Simulation summary

compound; system; method; remark; ⁷¹Ga QCC (C_Q) [MHz]
non-crystalline InGaZnO4 formed by cooling at 3 kelvin per picosecond; "Ga atom (bonded to 4 O; 2.98 Å from the defect) at interstitial H (charge +1; as a hydroxyl; nearest metals Zn at 2.4 Å, In at 2.7 Å, Zn at 2.9 Å, Ga at 3.0 Å and Zn at 3.0 Å)"; LAK on r2SCAN geometries; "such values missed their lab check; a learned potential made the glass; includes a lasting rearrangement of the glass"; -23.3